Computed values

Cu (Fm-3m, No. 225), isolated [111] wire in vacuum, 0.48 nm in diameter,, 10 atoms per unit cell | DFT-r2SCAN (remark: this method missed its lab check on elements' work functions; partly reconstructed from the ideal cut; may not be converged in k-points) | work function 4.29 eV
monoclinic Ga2O3, O self-interstitial paired with the O self-interstitial, charge state +2, at the O site coordinated by 3 Ga at 1.84–1.94 Å | DFT-r2SCAN (remark: such values missed their lab check) | mean initial-state O 1s binding energy shift of 2 atoms at 2.9 Å from the defect centre, relative to the pristine crystal 0.83 eV | initial-state O 1s core-level binding energy shift relative to the pristine crystal for an atom 3.3 Å from the defect center 0.69 eV | initial-state O 1s BE shift vs. pristine bulk (one atom at 3.4 Å from the defect center, lower-valued of 2 distinct environments there) 0.71 eV | O 1s BE(defective) − BE(pristine), initial state only, single atom, higher-valued of 2 kinds of site at 3.4 Å from the defect centre 1.05 eV
non-crystalline SiO2 with 4.1 surface OH groups per square nanometer, bis(acetylacetonato)dicarbonylruthenium adsorbed on a full inhibitor layer of bis(dimethylamino)dimethylsilane (bound by SiMe2(NMe2)2 + H* → SiC4H12N* + C2H7N; 2.1 per nm²), 1.45 nm² surface unit cell | rev-vdW-DF2//r2SCAN+rVV10 (remark: not checked against measurements; one patch of a glass that a learned potential made; the slab has a lower form) | adsorption energy for molecular (undissociated) adsorption, negative if favourable -0.74 eV
Al3 N4 Y1 (Cm, No. 8), substitutional Sb impurity at the Y site, ordered alloy | r2SCAN with HSE06 band edges (remark: such peaks were too low in GaN) | emission peak energy for radiative hole capture in charge state +1 1.46 eV
a-InGaZnO4 (low density, 5.53 g/cc), O atom (bonded to 1 In, 1 Ga and 1 Zn; 2.90 Å from the defect) at an O vacancy holding one H (charge +1; as H on metal; the missing O was bonded to 2 In, 1 Ga and 1 Zn; nearest metals Ga at 1.7 Å, Zn at 2.0 Å, In at 2.6 Å, In at 2.9 Å and Ga at 3.2 Å) | DFT-r2SCAN (remark: such values missed their lab check; a learned potential made the glass) | C_Q (e²qQ/h) of ¹⁷O 5.68 MHz | quadrupolar asymmetry parameter ηQ 0.35
regular zinc-oxygen bond near the interface of amorphous HfO2 on amorphous InGa3Zn2O8, 0.3 Å into the amorphous HfO2 from interface 1, total charge 0, reaction: Zn-O + H2 → Zn-H + H-O | HISS + transition-state theory with a kT/h prefactor (remark: one path at one site in one model; the bonds that change differ from those named; an end point may not be fully relaxed; may include a change elsewhere in the stack; the end differs between HSE06 and r2SCAN; not checked against measurements) | log10 kr (s⁻¹, ZPE-corrected, T = 125 °C) 7.0 | log10 kr (s⁻¹, ZPE-corrected, T = 400 °C) 9.7
the gas-phase dissociative ionization e⁻ + CoF(CO) → Co(CO) + F⁺ + 2 e⁻ | CCSD(T)//ωB97X-D3(BJ) (remark: not checked against measurements) | thermochemical reaction threshold ΔE(0 K) 22.89 eV
aqueous Si-O scission with HCl as the etching species (Si(OSiH3)F2-OSiH3 cluster for SiO2), 1 M pre-complexed etchant, +3 explicit H2O, associative route | PBE0-D3(BJ)/SMD//B3LYP-D4 (remark: this method missed its lab check) | relative Gibbs energy of the pre-reactive complex (25 °C, separated reactants as zero) 26.2 kJ mol⁻¹ | Gibbs free energy of the first transition state (Si-O bond formation) relative to the separated reactants at 25 °C 65.2 kJ mol⁻¹ | G_rel of the 1st intermediate (adduct, T = 25 °C, referenced to separated reactants) 58.1 kJ mol⁻¹ | ΔG_TS2 (Si-Cl bond forming + H transfer, T = 25 °C, relative to the free reactants) 99.0 kJ mol⁻¹ | Gibbs energy ΔG of the 2nd intermediate (addition complex) relative to the infinitely separated reactants at 25 °C 89.0 kJ mol⁻¹ | Gibbs free energy of TS3 (Si-O bond cleavage) relative to the separated reactants at 25 °C 104.0 kJ mol⁻¹
solid Zn(C11H25NPSe)2 (C11H25NPSe has SMILES CC(C)N=P([Se-])(C(C)(C)C)C(C)(C)C), molecular crystal, space group P21 | PBE0-D4//rev-vdW-DF2 (remark: the same calculation in rev-vdW-DF2 missed its lab check on differences between like compounds; melting and decomposition are ignored; this method overstates metal-organics' vapor pressures, on average over tenfold) | log₁₀[p_vap(25 °C)/Pa] -5.1 | log₁₀[p_vap(200 °C)/Pa] 3.0 | log₁₀[p_vap(250 °C)/Pa] 4.4 | log₁₀[p_vap(300 °C)/Pa] 5.4 | equilibrium sublimation temperature at p = 1 Torr 443 K
polar o-ZrO2 with 6.25% of the cations replaced by Sc and 1.56% of the O sites left vacant as compensation, (001) film, +2% biaxial strain, Zr30Sc2O63 SQS cell, single domain, axis 1 = long axis, axis 3 ∥ P (fluorite reference) | DFT (LDA) (remark: not checked against measurements) | C44 77 GPa | C55 73 GPa | C66 101 GPa
amorphous In-Ga-Zn-O (In:Ga:Zn = 1:3:6), O atom (bonded to 1 Ga and 2 Zn; 3.41 Å from the defect) at interstitial H (charge -1; as H on metal; nearest metals Zn at 1.6 Å, Zn at 1.6 Å, In at 2.7 Å, Zn at 3.1 Å and Zn at 3.2 Å) | HSE06 on r2SCAN geometries (remark: such values missed their lab check; a learned potential made the glass; usually not the lowest form at this charge; includes a lasting rearrangement of the glass) | C_Q (e²qQ/h) of ¹⁷O 6.26 MHz
amorphous In-Ga-Zn oxide (In:Ga:Zn = 1:1:4), O atom (neighbours Ga at 1.90 Å (which has 4 O), Zn at 2.02 Å (5 O), Zn at 2.07 Å (4 O), Zn at 2.10 Å (5 O); 3.96 Å from the defect) at an O vacancy (charge 0; the missing O was bonded to 1 In, 1 Ga and 1 Zn; nearest metals Ga at 1.4 Å, Zn at 1.5 Å, In at 2.8 Å, Ga at 3.3 Å and Zn at 3.5 Å), 1 eV broadening, energy scale calibrated to ZnO's measured peak | LAK with a full core hole on r2SCAN geometries (remark: not checked against measurements; a learned potential made the glass) | O K-edge absorption cross section at the 1st of 3 peaks 1.08 Mb | O K-edge absorption cross section at the 2nd of 3 peaks 0.78 Mb | O K-edge XAS peak height (absolute cross section, 3rd of 3 peaks) 0.51 Mb
gaseous Ir(dmae)2, name: bis(2-dimethylaminoethoxo)iridium | ωB97M-V//ωB97X-D3(BJ) (remark: not checked against measurements; spin-contaminated) | VIE 6.07 eV
ScNi2Si2 (I4/mmm), r2SCAN structure | LAK + Boltzmann transport with a constant relaxation time (remark: the same calculation in r2SCAN missed its lab check on Hall coefficients for a constant mean free path) | low-field Hall coefficient R0 for H ∥ a at T = 295 K 1.33 ×10⁻¹⁰ m³/C | low-field ordinary Hall coefficient RH at 295 K for B ∥ c -1.16 ×10⁻¹⁰ m³/C | low-field ordinary Hall constant at 295 K, averaged over field directions (positive if hole-like) 0.497 ×10⁻¹⁰ m³/C
diamond cubic Si (Fd-3m), Ge on Si's site next to N on Si's site, charge -1, C3v symmetry, local vibrational mode: the only one, 2-fold degenerate | HSE06 at r2SCAN's lattice | harmonic mode frequency ω (64-site supercell, Brillouin zone sampled at one point) 704 1/cm
C-on-O substitution in a metal-insulator-metal stack (monoclinic HfO2(010), W(110) electrodes, 5.6 added O/nm²), d = 1.5 Å from the electrode's outermost plane, interface 1, 2 Hf + 2 W coordination, 9.4×10¹³ cm^-2 | DFT-r2SCAN (remark: one site in one model; not checked against measurements) | formation energy at the electrode Fermi level, referenced to graphite and molecular O2 4.55 eV
alpha-Al2O3 (R-3c, No. 167), substitutional Zn impurity at the Al site, lowest-energy configuration for each charge state | DD-r2SCAN (remark: not checked against measurements) | ΔV_rel (q = -1, EF = EV) 5.6 Å³ | trace of the relaxation volume tensor for q = -1, EF at the CBM -2.5 Å³ | dE_f/dε_∥ ((001) biaxial strain, tension positive, charge state -1, EF = E_VBM) -253 meV/% | strain derivative of the defect formation energy under uniaxial tension along [100], charge state -1, Fermi level at the VBM -89 meV/%
Si dangling bond (backed by three C) with added SH near the interface of SiO2 on the polar faces of 4H-SiC, 0.8 Å into the 4H-SiC from its (0001) silicon-face interface with SiO2 (interface 1) | DFT-r2SCAN (remark: one site in one model; the site was built around H, so may be tight; a lower structure may be missing; not checked against measurements) | Eb (positive if bound) relative to an isolated SH radical at fixed charge +1 0.43 eV
amorphous HfO2 with 6.7 OH per nm², reaction O-H* + Hf(NEtMe)4 → O-Hf(NEtMe)3* + HNEtMe (Hf(NEtMe)4 = tetrakis(ethylmethylamido)hafnium) at a full inhibitor layer of (dimethylamino)trimethylsilane (bound by SiMe3(NMe2) + H* → SiC3H9* + C2H7N; 2.5 per nm²), 1.19 nm² cell | rev-vdW-DF2//r2SCAN+rVV10 (remark: not checked against measurements; a surface atom is drawn up, over an unknown barrier; one patch of a glass that a learned potential made) | reaction energy to the adsorbed products, relative to the separated reactants -0.19 eV
amorphous Ga-Zn mixed oxide with a molar Ga-to-Zn ratio of 1:5, O atom (of a hydroxyl; neighbours Zn at 1.92 Å (which has 4 O), Zn at 2.07 Å (4 O), Zn at 2.09 Å (4 O); H at 0.997 Å; 1.0 Å from the defect) at interstitial H (charge +1; as a hydroxyl; nearest metals Zn at 2.3 Å, Zn at 2.4 Å, Zn at 2.5 Å, Zn at 2.7 Å and Zn at 3.0 Å) | DFT-r2SCAN (remark: such values missed their lab check; a learned potential made the glass) | C_Q (e²qQ/h) of ¹⁷O -4.33 MHz | quadrupolar asymmetry parameter ηQ 0.76
gaseous CH2, name: methylene | ωB97M-V//ωB97X-D3(BJ) | C 2p AO contribution to the excess-electron MO (optimized anion) 96 % | root-mean-square orbital radius r_rms of the excess electron (relaxed anion) 1.5 Å
RhCl3* + AlI2* → AlClI2* + RhCl2* step on the (110) surface of RhAl with mixed Al/Rh termination | optB88-vdW//rev-vdW-DF2 (remark: this method puts whole depositions too far uphill; a pose with a barely broken bond is lower) | surface reaction energy ΔE, each adsorbate in its own cell -1.00 eV
molybdenite (MoS2) (P63/mmc, No. 194), substitutional Zn impurity at the Mo site | r2SCAN+rVV10 with HSE06 band edges (remark: a further charge may be stable) | highest stable charge state 0.00 e | lowest thermodynamically stable charge state -2 e
isolated Ni adatom at the A-type step (square microfacet) of Ru(0001) | DFT-PBEsol (remark: the same calculation in r2SCAN+rVV10 missed its lab check on barriers) | terrace migration energy for hopping, upper terrace 0.316 eV | diffusion barrier for hopping along the lower step edge 0.807 eV | barrier for adatom descent by rolling over the step edge, from the upper-edge site 0.702 eV | ΔEES for the hopping mechanism, ETS(descent) − ETS(terrace) 0.470 eV | interlayer diffusion barrier by the exchange (push-out) mechanism, from the upper step edge 0.878 eV | EES (exchange), descent saddle relative to terrace saddle 0.646 eV